DFT results

Formula & Symmetry & Case & measured & Theory & Remark & Result \\
\hline
LiInTe$_2$ & R3m & +1% (0001) biaxial strain & - & PET-OMat-S+D3(BJ) (machine-learned potential) & - & volume per atom 32.1 A^3/atom \\
Cs$_2$Pt$_3$S$_2$Se$_2$ & Fmm2 & - & - & PET-OMAD-S+D3(BJ) (machine-learned potential) & - & formation enthalpy -0.72 eV per atom \\
ordered Ge$_{0.0625}$Si$_{0.9375}$ & P3m1 & +1.2% shear, axes [0001] and [11$\bar{2}$0] & - & HSE06@PBE & - & computed band-gap energy 0.91 eV \\
SnSSe & P$\bar{3}$m1 & - & - & LDA & - & volume per atom 23.0 A^3/atom \\
InScAl2N4 & P3m1 & - & - & PBE & without LO-TO splitting & ω$_{max}$(Γ) 770 1/cm \\
HfTi3O8 & C2/m & - & - & r2SCANh & - & computed band-gap energy 3.13 eV \\
SnMoS$_4$ & P$\bar{6}$m2 & (0001) in-plane biaxial strain of +1.5%, no out-of-plane cell relaxation & - & LDA & - & lowest optical-branch frequency at the BZ center (negative for an imaginary mode) -30.21 1/cm \\
CaI$_2$ & Pnnm & - & CaI2 (P-3m1): band gap 6.0 eV & GW (G0W0@PBE) & - & computed band-gap energy 5.79 eV \\